{"compound": "m-zirconium oxide", "system": "As-on-O substitution, O site in a shell of 3 Zr, mean radius 2.09 Å, charge states +1 and 0 with net moments of 0 μB and 1 μB respectively, the +1 state being metastable", "method": "r²SCAN + one-dimensional multiphonon theory with HSE06 coupling", "remark": "it has rearranged away from the named sites; a lower electronic state was found; one charge is never the lowest (negative U); the carrier changes its orbital on the way; the host also self-traps holes; such values missed their lab check badly, and real capture can be far faster", "direct nonradiative multiphonon hole capture cross section at room temperature, initial charge state 0 [cm²]": 8.3e-21}
{"compound": "missing O atom with added N near the SiO2/Si(001) interface (model 3)", "system": "in the amorphous SiO2, 1.8 Å away from interface 1", "method": "TASK", "remark": "one site in one model; includes a wider rearrangement of the stack; the defect moves or rebonds away from this site; its depth differs with its charge; the same calculation in HSE06 missed its lab check", "defect level (+1/0) above EV of silicon [eV]": 0.19, "defect level (0/-1) above EV of silicon [eV]": 0.62}
{"compound": "N_2O≡Si dangling bond near the Si(001)/Si4O5N2 interface", "system": "1.9 Å into the amorphous Si4O5N2 from interface 1, total charge 0, reaction: Si-F + H2O → Si-OH + HF", "method": "HISS", "remark": "one path at one site in one model; not checked against measurements", "Ea (forward) [eV]": 2.06, "ETS − EFS [eV]": 1.77, "energy difference between final and initial states, E_f − Ei [eV]": 0.29}
{"compound": "clean Ta(110)", "system": "ordered monolayer of the alkyne C14H26 (R-C≡CH → RCC* + ½ H2, R = dodecyl), 3.72 × 10¹⁴ molecules/cm², 2 per cell", "method": "r²SCAN+rVV10 on rev-vdW-DF2 geometries", "remark": "not checked against measurements", "energy change per molecule on reaction of the gas with the uncoated surface (negative if energy is released) [eV]": -5.39, "bare-surface work function Φ0 [eV]": 5.01}
{"compound": "gas-phase dissociation Zr(OMe)4(NCMe) → Zr(OMe)4 + MeCN", "system": "NCMe: acetonitrile", "method": "B2GP-PLYP-D3(BJ)//ωB97X-D3(BJ)", "remark": "not checked against measurements", "D_0 [eV]": 0.29}
{"compound": "one W adatom on strained Au(111) (εxx = εyy = +3%)", "method": "transition-state theory on RPBE with r²SCAN+rVV10's prefactor", "remark": "not checked against measurements; a lower site may have been missed; the adatom is metastable, as it's lower once it enters or rearranges the surface", "per-path rate constant for hopping in the lowest-barrier direction at 25 °C [s⁻¹]": 2.5e+09, "per-path rate constant for hopping in the lowest-barrier direction at 100 °C [s⁻¹]": 1e+10, "per-path rate constant for hopping in the lowest-barrier direction at 250 °C [s⁻¹]": 5.4e+10, "per-path rate constant for hopping in the lowest-barrier direction at 400 °C [s⁻¹]": 1.3e+11}
{"compound": "bare Ru(0001)", "system": "band of the antisymmetric deformation of CH3 bonded to Al (2 modes per cell) at the reacting site before the step AlMe2* → AlMe* + Me* (earlier: AlMe3 monomer dissociates at its bond to Me), 1.0 nm² cell", "method": "r²SCAN+rVV10", "remark": "such values missed their lab check in r2SCAN+rVV10; one Me had left the Al atom beforehand, which the equation doesn't show; other bonds also changed, which the equation doesn't show", "intensity-weighted centroid of the harmonic frequencies [cm^-1]": 1427, "harmonic frequency with H replaced by D [cm^-1]": 1032}
{"compound": "Nb segregant at the Ti-terminated Ru(0001)/TiN(111) coincidence interface", "system": "1 solute per 1.01 nm², 16:13 surface unit cell match, twist angle 13.9°, TiN strain 0.3% and 0.3%", "method": "RPBE", "remark": "not checked against measurements; an idealized interface, with no sites tried inside the TiN", "solute segregation energy to the lowest-energy site from a substitutional site in bulk Ru (negative if bound) [eV]": -0.17}
{"compound": "hexafluoro-1,3-butadiene adsorbed on clean Cu(100)", "system": "non-dissociative adsorption, θ = 0.99 nm⁻²", "method": "vdW-DF2", "shortest C-Cu bond length between adsorbate and surface [Å]": 2.05}
{"compound": "polar orthorhombic (Pca21) Hf0.5Zr0.5O2 with Al on 6.25% of the cation sites, Gd on 6.25% of the cation sites and compensating vacancies on 3.12% of the O sites", "system": "stress-free, one quasi-random Hf14Zr14Al2Gd2O62 cell, lowest unconstrained path found for polarization reversal in 32 formula units", "method": "r²SCAN", "remark": "not checked against measurements", "energy barrier to polarisation reversal, ΔEb [meV per formula unit]": 50.8}
{"compound": "quartz-type germanium oxide", "system": "defect pair of a P-on-Ge substitution and an Y-on-Ge substitution, charge +1, spin 1/2, about C1 symmetry, nucleus: Ge with 4 O at 1.74 Å, 3.68 Å from the atom with the most spin", "method": "DD-PBE0 on HSE06 geometries", "remark": "a lower, rearranged state exists; the isotropic part lacks core polarization", "isotropic ⁷³Ge hyperfine constant [MHz]": 0.52, "b(⁷³Ge) (hyperfine tensor with A∥ = a + 2b) [MHz]": -0.05}
{"compound": "hexagonal gallium(III) nitride", "system": "defect pair of a Li-on-Ga substitution and a Si-on-Ga substitution, charge +1, spin 1, about C1 symmetry, nucleus: Ga with 4 N at 1.92 to 1.95 Å, 1.95 Å from the atom with the most spin", "method": "DD-PBE0 on HSE06 geometries", "remark": "the isotropic part lacks core polarization", "Fermi contact term for ⁶⁹Ga [MHz]": -50.1, "axial hyperfine coupling constant b of ⁶⁹Ga (with A∥ = a + 2b) [MHz]": 0.89}
{"compound": "α-quartz SiO2", "space_group": "P3221", "system": "Hf on Si's site next to Sn on Si's site, charge -1, spin 1/2, about C1 symmetry, nucleus: O with 1 Si at 1.58 Å and 1 Sn at 2.02 Å, 2.02 Å from the atom with the most spin", "method": "HSE", "remark": "a lower, rearranged state exists", "oxygen-17 hyperfine interaction tensor eigenvalue closest to zero [MHz]": -97.7, "intermediate-magnitude principal value of the ¹⁷O hyperfine tensor [MHz]": -97.9, "largest-magnitude principal value of the ¹⁷O hyperfine tensor [MHz]": -173, "core correction A1c to the ¹⁷O Fermi-contact hyperfine coupling [MHz]": 19.3}
{"compound": "attack of HF(aq) that breaks the Si–N bond of SiF3-NHSiH3 (a cluster representing silicon nitride)", "system": "extra explicit waters: 4, etchant: 1 M, mechanism: associative", "method": "ωB97M-V/SMD//B3LYP-D4", "remark": "this method missed its lab check", "Gibbs free energy change for forming the third intermediate (adduct) from the isolated reactants at 25 °C [kJ mol⁻¹]": -57.3, "G(TS4) − G(separated reactants) for Si–N cleavage with H transfer at 25 °C [kJ mol⁻¹]": -11.4, "free energy of the product complex with respect to the isolated reactants at 25 °C [kJ mol⁻¹]": -60.5}
{"compound": "amorphous ZnSnO3", "system": "reaction Sn-O + HF → Sn-F + H-O of one molecule with one Sn-O bond, at one 2.03 Å bond picked for a low product, with the attacked Sn bonded to 5 O, and the leaving O to 3 Sn at angles of 114° and 144° to the bond", "method": "PBE0-D3(BJ) on r²SCAN+rVV10 geometries", "remark": "a learned potential made the glass", "calculated zone-center band gap of the bare supercell before adding the molecule [eV]": 3.13}
{"compound": "O-vacancy defect near the SiO2–4H-SiC(1-100) interface", "system": "2-coordinated site (all Si) in amorphous SiO2, 1.3 Å away from interface 1", "method": "TASK", "remark": "one site in one model; one charge is only metastable; not converged with the cell's size; the same calculation in HSE06 missed its lab check", "+1/0 CTL referenced to the 4H-SiC VBM [eV]": -1.68}
{"compound": "amorphous oxide with a metal composition of In:Ga:Zn = 2:3:1", "system": "O atom (bonded to 1 In and 3 Ga; 3.46 Å from the defect) at an O vacancy (charge +2; the missing O was bonded to 1 In, 2 Ga and 1 Zn; nearest metals Zn at 2.2 Å, Ga at 2.3 Å, Ga at 2.3 Å, In at 2.5 Å and Ga at 3.3 Å)", "method": "r²SCAN", "remark": "not checked against measurements; a learned potential made the glass; includes a lasting rearrangement of the glass; without the cell's charged background, about 0.2 eV higher per unit of positive charge; with the core hole its sign may differ", "O 1s binding energy shift in the initial-state approximation, relative to the O mean in the pristine film [eV]": 0.17, "initial-state O 1s core-level binding energy shift relative to the same atom in the defect-free structure [eV]": -0.13}
{"compound": "single In adatom on Si(100)-(2×1), with one OH and one H on each dimer, and every OH on the same side of the row", "method": "r²SCAN+rVV10", "remark": "this method missed its lab check on metal adatoms; may depend on the cell and k-mesh", "adsorption energy relative to the free atom (negative = bound) [eV]": -1.456}
{"compound": "cubic boron nitride", "space_group": "F-43m, cubic", "system": "Br interstitial, at the lowest point of the migration energy curve", "method": "HSE", "remark": "not checked against measurements", "lowest diagonal component of the elastic dipole tensor in its principal axes, for charge state +1 and a Fermi level at the valence band edge (positive if it swells the crystal) [eV]": 45.1, "middle principal elastic dipole moment at charge +1, Fermi level at VBM (sign convention: positive expands the crystal) [eV]": 48.7, "largest eigenvalue of the defect force-dipole tensor at charge +1, with the Fermi level at the valence band edge (positive when the defect expands the lattice) [eV]": 80.8}
{"compound": "gas-phase ligand exchange between AlHCl2 and SiH4 to form AlH2Cl and SiH3Cl", "method": "transition-state theory with Eckart tunneling on r²SCAN-D4//ωB97X-D3(BJ)", "remark": "not checked against measurements", "log10 k at 100 °C (high-pressure limit, k in cm³ molecule⁻¹ s⁻¹)": -23.0, "log10 k at 200 °C (high-pressure limit, k in cm³ molecule⁻¹ s⁻¹)": -20.9, "log10 k at 300 °C (high-pressure limit, k in cm³ molecule⁻¹ s⁻¹)": -19.5, "log10 k at 400 °C (high-pressure limit, k in cm³ molecule⁻¹ s⁻¹)": -18.4}
{"compound": "4H-carborundum", "space_group": "P6_3mc, hexagonal", "system": "Tc-on-Si substitution, 4H polytype, charge 0, spin 1/2, on the quasi-cubic site of Si, about C1 symmetry, nucleus: Si with 4 C at 1.88 to 1.90 Å, 3.02 Å from the atom with the most spin", "method": "PBEsol on HSE06 geometries", "remark": "the isotropic part lacks core polarization", "²⁹Si a_iso [MHz]": -51.8, "anisotropic HF interaction constant b for ²⁹Si (defined by A∥ = a + 2b) [MHz]": -3.56}
{"compound": "gaseous TeH(NHtBu)", "system": "name: (tert-butylamido)hydridotellurium", "method": "binary-encounter-Bethe (BEB) theory on G0W0 levels//ωB97X-D3(BJ)", "remark": "this method missed its lab check", "σ_max (total electron-impact ionization) [Å²]": 20.2}
{"compound": "InAl3P4", "space_group": "P-43m", "system": "Sb on P's site, an ordered alloy", "method": "DD-RSH-CAM", "zero-phonon transition energy for electron capture by the q = +1 defect [eV]": 2.37, "structural relaxation energy after a defect of charge +1 captures an electron [eV]": 0.29, "mean energy of the phonons coupled to electron capture by a center of charge +1 [meV]": 30, "lower-bound Huang-Rhys factor for capture of an electron by the defect with charge +1": 9.7, "classical CC-diagram barrier to nonradiative electron trapping by a defect of charge +1 [eV]": 3.71, "emission peak energy for radiative electron capture in charge state +1 [eV]": 2.08}
{"compound": "InGaZnO4", "space_group": "P2/m", "system": "Li on Zn's site next to N on O's site, with its cations ordered, on the O site with 2 Ga + 2 Zn neighbours at a mean 2.03 Å, net spin 1 μB at charge +3 and 2 μB at charge +2, in a metastable form at charge +3", "method": "DD-r²SCAN", "remark": "it has rearranged away from the named sites; one charge is never the lowest (negative U)", "generalized coordinate change ΔQ, charge states +3/+2 [amu^½ Å]": 3.15, "max. atomic displacement, +3/+2 [Å]": 0.23}